Computed values

## clean (111) facet of Cu, reaction Ru(tmm)(CO)3 → Ru(tmm)(CO)2* + CO* (Ru(tmm)(CO)3 = tricarbonyl(trimethylenemethane)ruthenium) at a full inhibitor layer of 1,2,4-triazole (bound by triazole → C2H2N3* + ½ H2; 5.4 per nm²), 1.48 nm² supercell, gas pressure 10 Pa
transition-state theory on optB88-vdW//r²SCAN+rVV10 results
remark: not checked against measurements; a spectator ligand has slipped on or left its metal; the inhibitors move aside, over an unknown barrier; with estimated vibrations
log10 of the site-normalized net reaction rate in s⁻¹ at 150 °C, with competing channels neglected: -20.0
log10 of the site-normalized net reaction rate in s⁻¹ at 250 °C, with competing channels neglected: -16.4
log10 of the site-normalized net reaction rate in s⁻¹ at 350 °C, with competing channels neglected: -13.9